Computed values

compound; system; method; remark; bond-averaged F-La ICOHP for added F atoms with La coordination number 2 [eV]; mean F-La bond order (ICOBI) for added F bonded to 2 La
rearranged fluorinated (0001) surface of hexagonal La2O3, with F, after uptake of 5.0 HF per nm²; 1.20 nm² cell; r2SCAN+rVV10; "a rebuilt layer, which a real surface needn't reach; from a provisional projection"; -3.28; 0.38